Computed values

crystal, case, functional, remark, shortest As–Si interatomic distance involving the solute [Å], shortest As–Mo interatomic distance involving the solute [Å], shortest As–Ta interatomic distance involving the solute [Å], As solute charge from Bader analysis [e], Voronoi cell volume of the As solute [Å^3]
As at a Si site of the coincidence interface joining the (110) face of tetragonal MoSi2 to the (110) face of bcc Ta, "energetically preferred site, coverage of one solute per 1.06 nm², surface cells matched 3:7, misorientation 24.7°, Ta in-plane strains 1.4% and -3.1%", DFT-r2SCAN, "an idealized interface, with no sites tried inside the Ta", 2.53, 2.58, 2.64, -0.76, 14.2